DFT results

Ti2RuSi2, (100) film, about 9 Å thick (on the ordered crystal's own axes); GGA-PBEsol; mean density of states in a window of roughly ±0.2 eV centred on E_F: 0.704 states/eV per atom
TaSn2 (P6222), (11-20) slab, 11.6-Å-thick slab; HSE; mean density of states in a window of roughly ±0.2 eV centred on E_F: 0.430 states/eV per atom